HSE06@PBE run on InTe [P6_3/mmc, no. 194], nanosheet, 3 monolayers finished: E_vac − E_CBM = 4.0 eV
PBE run on NaBiSe2 [R3m, no. 160], (11-20) slab, 9.8 Å thick film finished: E_vac − E_CBM = 3.8 eV
PBE run on Al2BN3, nanosheet finished: E_vac − E_CBM = 1.6 eV
r2SCAN+D3(BJ)-ATM run on K2TiF6 [P-3m1, no. 164], (10-10) slab, 14.8 Å thick film finished: E_vac − E_CBM = 2.4 eV
optB88-vdW run on BaCl2, slab cut parallel to the (001) plane, ca. 9 Å thick, outermost chlorine exchanged for fluorine finished: E_vac − E_CBM = 1.6 eV
HSE06@PBE run on β-Ge3N4 [P6_3/m, no. 176], (0001) slab, 4.7 Å thick film finished: E_vac − E_CBM = 5.6 eV
AM05 run on ZrTiO4 [P21/m], (010) surface, 7.7 Å film finished: E_vac − E_CBM = 3.5 eV
revPBE run on ZnSe, slab cut parallel to the (110) plane, ca. 8 Å thick, outermost selenium exchanged for tellurium finished: E_vac − E_CBM = 3.1 eV
PBE+D3(BJ) run on TlGaSSe [P3m1, no. 156], nanosheet, 2 monolayers (remark: doubtful) finished: E_vac − E_CBM = 4.6 eV
LDA run on SnBiSbTe4 [R3m, no. 160], nanosheet, 1-layer finished: E_vac − E_CBM = 4.5 eV
LDA run on corundum-type Ga2O3, (0001) slab, 6.7 Å thick film finished: E_vac − E_CBM = 4.4 eV; vs experimental value: Ga2O3 (C2/m): electron affinity = 4 eV
HSE06@PBE run on BaSeS [Cc], (010) surface, 9.8 Å film finished: E_vac − E_CBM = 2.8 eV